First-principles data

compound & space group & method & remark & energy of mixing from MgY2CrB and MgY2MnB in the P4/mmm structure [meV/atom] \\
\hline
Mg2Y4MnCrB2 & I4/mmm & DFT (PBEsol) & doubtful: the cell and its end members may not have kept one structure & -4.960 \\